Calculations on a sheet of InSbTe3 (R3m) (1 layer) with optB88-vdW yield a formation energy of -0.17 eV per atom.
Calculations on AlO6Sc3 (R3) with DFT (PBE) yield a formation energy of -3.33 eV per atom.